Calculated properties

Crystal; Functional; Remark; Result
I4/mmm In(101) on Pm-3m SrTl(111); r2SCAN+rVV10; -; "interface separation energy 1.26 J m-2; shortest interfacial contact distance 3.06 Å; Φ(In) − Φ(SrTl) 0.407 eV"
TiO2-terminated SrTiO3(001)–Au(111) interface; r2SCAN+rVV10; this method failed a lab check: a work of adhesion's change between two substrates; "work of interfacial separation per unit area 0.880 J m-2; adhesion energy W_ad (capped at twice the metal's surface energy) 0.875 J m-2; angle of contact 107 degrees"
monoclinic Nb2Se3(10-1) on top of hexagonal Mg(10-10); r2SCAN+rVV10; -; "interface separation energy 0.816 J m-2; shortest interfacial contact distance 2.54 Å; Φ(Nb2Se3) − Φ(Mg) 1.18 eV"
Fm-3m Ir(110) on R-3m B6P(01-12); r2SCAN+rVV10; this method failed a lab check: work of separation; interface separation energy 4.06 J m-2
Sc2O3(110)–Cu(111) interface; r2SCAN+rVV10; this method failed a lab check: a work of adhesion's change between two substrates; "work of interfacial separation per unit area 1.03 J m-2; adhesion energy W_ad (capped at twice the metal's surface energy) 1.03 J m-2; angle of contact 116 degrees"
Fm-3m Pt(100) on Cmc21 Bi2GeO5(110); r2SCAN+rVV10; this method failed a lab check: work of separation; interface separation energy 1.32 J m-2
rhombohedral ZnSnF6(01-12) on top of monoclinic Nb2O5(100); r2SCAN+rVV10; -; "interface separation energy 0.822 J m-2; shortest interfacial contact distance 2.03 Å; interface dipole Δ 1.51 eV"
body-centered tetragonal In(101) on top of hexagonal PtSn(10-11), coincidence cell 4; r2SCAN+rVV10; -; "interface separation energy 2.24 J m-2; shortest interfacial contact distance 2.63 Å; Φ(In) − Φ(PtSn) -1.00 eV"
tetragonal ZrO2(100) on top of tetragonal Ba4Sb2O(001), coincidence cell 2; r2SCAN+rVV10; -; "interface separation energy 1.23 J m-2; shortest interfacial contact distance 2.64 Å; interface dipole Δ -0.297 eV"
TiSi2(021) [Cmcm] on top of rock-salt MgO(100); r2SCAN+rVV10; this method failed a lab check: work of separation; interface separation energy 0.698 J m-2
monoclinic CuAl(11-2) on top of rhombohedral RbNdS2(10-14); r2SCAN+rVV10; this method failed a lab check: work of separation; interface separation energy 0.880 J m-2
cubic RuAl(110) on top of cubic PbSe(100); r2SCAN+rVV10; this method failed a lab check: work of separation; interface separation energy 1.66 J m-2
hexagonal Cr2AlC(0001) on top of rhombohedral InF3(0001); r2SCAN+rVV10; this method failed a lab check: work of separation; interface separation energy 2.27 J m-2
Fm-3m Al(111) on P63/mmc TiSe(10-10); r2SCAN+rVV10; -; "interface separation energy 0.996 J m-2; shortest interfacial contact distance 2.45 Å; Φ(Al) − Φ(TiSe) 0.173 eV"
monoclinic Pt3Si(10-1) on top of tetragonal CuBSe2(101); r2SCAN+rVV10; this method failed a lab check: work of separation; interface separation energy 1.68 J m-2
stannite Cu2CdSnTe4(101) on top of hexagonal GaN(11-20); r2SCAN+rVV10; -; "interface separation energy 0.907 J m-2; shortest interfacial contact distance 1.92 Å; interface dipole Δ 0.473 eV"
antifluorite Na2Te(111) on top of fluorite ThO2(111); r2SCAN+rVV10; -; "interface separation energy 0.348 J m-2; shortest interfacial contact distance 2.37 Å; interface dipole Δ -0.0952 eV"
NaTl-type LiGa(110) on top of TiSi2(010) [Fddd], coincidence cell 3; r2SCAN+rVV10; -; "interface separation energy 1.69 J m-2; shortest interfacial contact distance 2.38 Å; Φ(LiGa) − Φ(TiSi2) -0.662 eV"
trigonal CaSb2O6(10-11) on top of orthorhombic InGaN2(010) [wurtzite (10-10)], coincidence cell 3; r2SCAN+rVV10; -; "interface separation energy 1.35 J m-2; shortest interfacial contact distance 2.07 Å; interface dipole Δ 0.664 eV"
R-3m KSmS2(10-14) on F-43m ZnSe(110); r2SCAN+rVV10; -; "interface separation energy 0.544 J m-2; shortest interfacial contact distance 2.40 Å; interface dipole Δ -1.20 eV"
Pm-3n Nb3Au(111) on I41/amd TbVO4(100); r2SCAN+rVV10; this method failed a lab check: work of separation; interface separation energy 2.12 J m-2
Pm-3m RuAl(100) on P63/m Si3N4(10-10); r2SCAN+rVV10; this method failed a lab check: work of separation; interface separation energy 3.71 J m-2
fcc Ni(111) on top of rhombohedral ZnGeO3(0001); r2SCAN+rVV10; this method failed a lab check: work of separation; interface separation energy 1.20 J m-2
cubic Mg3NF3(100) on top of cubic Ge(100), coincidence cell 4; r2SCAN+rVV10; -; "interface separation energy 0.767 J m-2; shortest interfacial contact distance 2.08 Å; interface dipole Δ -2.26 eV"